Calculated properties

DFT (r2SCAN) predicts that hexagonal ZrPd3Au3 (P63/m) has a resistivity times mean free path along worst axis of 31.3 ×10⁻¹⁶ Ω m².

DFT (r2SCAN) gives monoclinic MgSi (P21/m) a resistivity times mean free path along worst axis of 60.5 ×10⁻¹⁶ Ω m².

DFT (r2SCAN) predicts that triclinic Pt4Ag2Au5 (P-1) has a resistivity times mean free path along worst axis of 16.4 ×10⁻¹⁶ Ω m².

DFT (r2SCAN) gives tetragonal Ca2Pd5Zn2Ga (P4/mbm) a resistivity times mean free path along worst axis of 23.4 ×10⁻¹⁶ Ω m².

DFT (r2SCAN) predicts that orthorhombic Nb6VMo5 (Immm) has a resistivity times mean free path along worst axis of 12.3 ×10⁻¹⁶ Ω m².

DFT (r2SCAN) gives orthorhombic Ca2Rh3Al9 (Cmcm) a resistivity times mean free path along worst axis of 35.1 ×10⁻¹⁶ Ω m².

DFT (r2SCAN) gives orthorhombic SrPt2Ga5 (Immm) a resistivity times mean free path along worst axis of 23.4 ×10⁻¹⁶ Ω m².

DFT (r2SCAN) predicts that tetragonal Nb6MoPt (I4/mmm) has a resistivity times mean free path along worst axis of 15.4 ×10⁻¹⁶ Ω m².

DFT (r2SCAN) gives tetragonal Fe2NiRh9 (P4/mmm) a resistivity times mean free path along worst axis of 17.1 ×10⁻¹⁶ Ω m².

DFT (r2SCAN) predicts that tetragonal BaPd2In2Ga (P4/mmm) has a resistivity times mean free path along worst axis of 51.5 ×10⁻¹⁶ Ω m².

DFT (r2SCAN) gives hexagonal YZnSi (P63/mmc) a resistivity times mean free path along worst axis of 36.2 ×10⁻¹⁶ Ω m².

DFT (r2SCAN) predicts that monoclinic Ti2V4Zn3N3 (C2/c) has a resistivity times mean free path along worst axis of 25.5 ×10⁻¹⁶ Ω m².

DFT (r2SCAN) predicts that rhombohedral Mg3Rh4Bi (R-3m) has a resistivity times mean free path along worst axis of 22.5 ×10⁻¹⁶ Ω m².

DFT (r2SCAN) gives orthorhombic Y3Cu6Ga5 (Immm) a resistivity times mean free path along worst axis of 18.7 ×10⁻¹⁶ Ω m².

DFT (r2SCAN) gives tetragonal Pd2AuGa (P4/mmm) a resistivity times mean free path along worst axis of 47.1 ×10⁻¹⁶ Ω m².

DFT (r2SCAN) predicts that Y2Rh5Ge2Bi (P4/mbm) has a resistivity times mean free path along worst axis of 32.3 ×10⁻¹⁶ Ω m².